Simulation summary

With DFT (LDA), we obtain for intermetallic Lu4IrAuAg2 in R-3m, No. 166 (-3.6% uniaxial strain along [0001], other dimensions held) a N(E) within ~0.2 eV of E_F of 0.553 states/eV per atom. With DFT (LDA), we obtain for the scandium aluminum nitride Sc3AlN in Pm-3m, No. 221 (on the lattice of Sc3InN) a N(E) within ~0.2 eV of E_F of 0.453 states/eV per atom, a Hill-averaged shear modulus G_H of 89.57 GPa, a Hill-averaged Young's modulus of 211.0 GPa, an elastic constant C11 of 231.4 GPa, an elastic constant C12 of 48.06 GPa and an elastic constant C44 of 88.20 GPa. Measurements on unstrained Sc3AlN (cubic, Pm-3m) find a Young's modulus of 249 GPa. Calculations on intermetallic Pd3Pt5 in I4/mmm, No. 139 (on the lattice of Ni5Pd3) with vdW-DF-C09 yield a N(E) within ~0.2 eV of E_F of 1.404 states/eV per atom. With DFT-PBEsol, we obtain for ordered Mo0.5W0.5 in P4/mmm, No. 123 a N(E) within ~0.2 eV of E_F of 0.809 states/eV per atom and a mean carrier speed at the Fermi energy of 6.664 10⁵ m/s.